{"compound": "BiSbO3", "space_group": "P21/c", "method": "r2SCANh", "volume per atom [Å^3/atom]": 16.9}
{"compound": "cubic Ga3Ge2As3", "space_group": "No. 199", "method": "r2SCAN+rVV10", "volume per atom [Å^3/atom]": 22.7}